Computed values

- In₂BAs₃ (space group P3m1), cadmium on the indium site (Cd_In) (site 4 of 4), 1 of 16 replaced: AM05 (remark: doubtful) net spin magnetic moment per cell 0.000 μ_B, maximum spin magnetic moment on a single atom 0.000 μ_B
- SrCu2O2 (space group I41/amd), N substituting for O, 25% N: GGA-PBEsol (remark: doubtful: the moment doesn't fit the electron count, so bands are partly filled on this k-mesh) net spin magnetic moment per cell 0.794 μ_B, maximum spin magnetic moment on a single atom 0.176 μ_B
- In₂Ga₄N₅As (space group P3), neutral indium-site vacancy (V_In) (4-fold site), 36 atoms per supercell: vdW-DF net spin magnetic moment per cell 3 μ_B, maximum spin magnetic moment on a single atom 0.560 μ_B
- Ti2VO5 (space group C2/c), neutral O vacancy (next to 3 Ti and 1 V), 32-atom cell: r2SCAN+D3(BJ) net spin magnetic moment per cell 12 μ_B, maximum spin magnetic moment on a single atom 2.013 μ_B
- Pd₂Cu (space group I4/mmm), iron on the copper site (Fe_Cu), 1 of 9 replaced: r²SCAN (remark: doubtful) net spin magnetic moment per cell 5.172 μ_B
- zircon (ZrSiO₄), vanadium on the silicon site, 1 of 8 replaced: r²SCAN net spin magnetic moment per cell 1 μ_B, maximum spin magnetic moment on a single atom 0.760 μ_B
- tetragonal SrTiO₃ (space group I4/mcm), scandium on the strontium site (Sc_Sr), 1 of 8 replaced: HSE (remark: doubtful) net spin magnetic moment per cell 0.251 μ_B, maximum spin magnetic moment on a single atom 0.026 μ_B
- LuCuPbSe₃ (space group Cmcm), zirconium on the lutetium site (Zr_Lu), 1 of 6 replaced: r2SCAN+rVV10 (remark: doubtful: the moment doesn't fit the electron count, so bands are partly filled on this k-mesh) net spin magnetic moment per cell 0.737 μ_B, maximum spin magnetic moment on a single atom 0.260 μ_B